Within r2SCAN meta-GGA, Al4 Zn1 (space group I4/m) is found to have an ε2^inter(3 eV) of 7.9 and an ε2^inter(5 eV) of 1.4.